DFT results

interstitial H2 molecule in a-GaZnO with Ga:Zn = 1:2, EF at the conduction band minimum, H2 gas reservoir, average for sites adjoining voids by HSE06 (relaxed in HSE06) (remark: a learned potential made the glass; not checked against measurements) → formation energy (charge 0, where H2 stays whole) 0.07 eV
Si3H8 adsorbed on Cl-precovered (9.2 nm⁻²) Si-terminated TaSi2(10-12), 1.53 nm² surface supercell by RPBE//rev-vdW-DF2 (remark: the same calculation in rev-vdW-DF2 missed its lab check on clean surfaces; the surface itself rearranges; it may split as it lands; an adsorbed state may be short-lived; may include a further rebuilding of the surface; the layer is metastable; it binds differently on the clean surface) → change in adsorption energy from the clean surface (positive if weaker) 0.33 eV
gaseous InClI2, name: chlorodiiodoindium by ωB97M-V//ωB97X-D3(BJ) → In 5s share of the extra electron's orbital in the relaxed anion 35 %, I 5p share of the extra electron's orbital in the relaxed anion 30 %, In 5p share of the extra electron's orbital in the relaxed anion 20 %, Cl 3p share of the extra electron's orbital in the relaxed anion 9 %, share of the extra electron's orbital in the relaxed anion that lies outside the free atoms' occupied shells 6 %, root-mean-square radius of the extra electron's orbital in the relaxed anion 2.4 Å
oxygen vacancy (V_O) close to the interface between amorphous HfO2 and amorphous InGaZnO4, 2.4 Å into the amorphous InGaZnO4 from interface 1, total charge +1, reaction: H in the O vacancy → the vacancy + H on a nearby anion by HSE06 hybrid DFT (remark: one path at one site in one model; not checked against measurements) → forward barrier 1.21 eV
CH2CH* → CH2* + CH* on Mo(110) by harmonic transition-state theory on RPBE//rev-vdW-DF2 (remark: the barrier may be far too high, as the path may not begin at the reactant's lowest pose; only an estimate, as no saddle converged) → log10 of the forward rate constant in s⁻¹ (200 °C) 3.8, log10 of the forward rate constant in s⁻¹ (300 °C) 5.5, log10 of the forward rate constant in s⁻¹ (400 °C) 6.7, log10 of the backward rate constant in s⁻¹ (300 °C, per site at unit coverages) 0.3
Si0.5Ge0.5(100) with all dimers as OH–Si–Ge–H, alternating in orientation along the row by r2SCAN ΔSCF on r2SCAN+rVV10 geometries (remark: one random arrangement of the alloy) → core-level Si 2p3/2 binding energy (interior line, about 6 Å deep, from the vacuum level, calibrated to one measured line) 103.64 eV
isolated neutral N–Mn atom pair, lowest-energy electronic solution found, interaction potential in units of the bare nucleus–nucleus Coulomb energy by scalar-relativistic r2SCAN (remark: not checked against measurements) → screening function (0.9 Å apart) 0.0107, screening function (1 Å apart) 0.00610, screening function (1.1 Å apart) 0.00303, screening function (1.2 Å apart) 0.000977, screening function (1.3 Å apart) -0.000306, screening function (1.4 Å apart) -0.00109
the gas-phase dissociative ionization e⁻ + CH2FCHF2 → CH2FCHF⁺ + F + 2 e⁻, parent molecule: 1,1,2-trifluoroethane by CCSD(T)//ωB97X-D3(BJ) → thermochemical threshold energy at 0 K 13.59 eV
ZrO2:Cd (Pca2₁, 3.12% cation-site substitution, 1.56% of O sites vacant for charge balance), at zero stress, single quasirandom Zr31CdO63 supercell without domain walls, tensor axes: 1 long axis, 3 along P (P = 0 in fluorite) by DFT-LDA (remark: not checked against measurements) → elastic constant C44 80 GPa, elastic constant C55 85 GPa, elastic constant C66 118 GPa
β-phase Si3N4(0001) covered by 6.0 OH and 6.0 NH per nm², reaction O-H* + HfCp(NMe2)3 → O-Hf(NMe2)3* + CpH (HfCp(NMe2)3 = (cyclopentadienyl)tris(dimethylamido)hafnium), 1.50 nm² surface unit cell by rev-vdW-DF2//r2SCAN+rVV10 (remark: not checked against measurements; the slab has a lower form) → reaction energy (from the separated reactants to the separated products) -0.68 eV
gaseous CH3C(CH3)NCCH by PBE0-D3(BJ) → dipole moment 2.85 D, HOMO energy -6.79 eV, calculated HOMO-LUMO gap 5.69 eV, zero-point energy 276.2 kJ/mol, standard entropy at 298 K 343 J/(mol K)
the aqueous equilibrium [Ru(H2O)6]³⁺ + C8H4O4²⁻ ⇌ [Ru(C8H5O4)(OH)(H2O)4]⁺ + H2O, ligand, in any protonation state: phthalate by ωB97M-V/C-PCM//B3LYP-D4 with no outer waters (remark: the same calculation in ωB97M-V/SMD missed its lab check) → log10 of the binding constant at 25 °C 42.6